Task: estimate the r²SCAN result for InLaSrO4 (Pca21, orthorhombic).
Answer: electron effective mass along [010] 0.40 m_0, effective mass of electrons along the crystallographic c axis 0.42 m_0 and effective mass of electrons along the crystallographic a axis 0.57 m_0

Q: What does r²SCAN give for ordered W0.5Mo0.5O3 (P21/c, monoclinic)?
A: The electron effective mass perpendicular to the ab plane is 0.27 m_0, the electron effective mass along [010] is 0.31 m_0 and the effective mass of electrons along the crystallographic a axis is 0.33 m_0.

Q: What does r²SCAN+U give for FeTlSbF6 (P1, triclinic)?
A: The electron effective mass at 6° from the b axis is 0.69 m_0, the me* (17° from a*) is 0.99 m_0 and the effective mass of electrons at an angle of 17° to the normal of the ab plane is 1.2 m_0.

Task: estimate the r²SCAN+U+rVV10 result for Mn3NiO8 (R-3m, rhombohedral).
Answer: effective mass of electrons in the (001) plane 1.1 m_0 and effective mass of electrons along the crystallographic c axis 1.6 m_0

Task: estimate the r²SCAN result for NaGaGe (P63/mmc).
Answer: effective mass of electrons in the (001) plane 0.49 m_0 and effective mass of electrons along the crystallographic c axis 0.36 m_0

Task: estimate the r²SCAN+rVV10 result for PdK2CsO2 (Pnnm, orthorhombic).
Answer: effective mass of electrons along the crystallographic a axis 7.3 m_0, effective mass of electrons along the crystallographic c axis 12 m_0 and electron effective mass along [010] 12 m_0

Task: estimate the r²SCAN result for GdBi2O4At (P4/mmm).
Answer: effective mass of electrons in the (001) plane 0.14 m_0 and effective mass of electrons along the crystallographic c axis 0.50 m_0

Task: estimate the r²SCAN result for K2ZrF6 (C2/c).
Answer: effective mass of electrons along the crystallographic c axis 3.2 m_0

Q: What does r²SCAN+rVV10 give for C9H8N4 (P21, monoclinic)?
A: The electron effective mass along [010] is 5.6 m_0 and the effective mass of electrons at an angle of 15° to the normal of the ab plane is 12 m_0.

Q: What does r²SCAN give for Na4CaP2 (R-3m)?
A: The effective mass of electrons in the (001) plane is 0.21 m_0 and the effective mass of electrons along the crystallographic c axis is 0.16 m_0.

Q: What does r²SCAN+rVV10 give for NpTlS2Cl (P21/m, monoclinic)?
A: The electron effective mass along [010] is 3.3 m_0, the electron effective mass along a direction 12° from [10−1] is 33 m_0 and the electron effective mass along a direction 15° from [101] is 37 m_0.

Task: estimate the r²SCAN+rVV10 result for DyIBr2 (C2/m).
Answer: electron effective mass along a direction 2° from [101] 0.63 m_0, electron effective mass along [010] 0.65 m_0 and electron effective mass along a direction 4° from [10−1] 2.2 m_0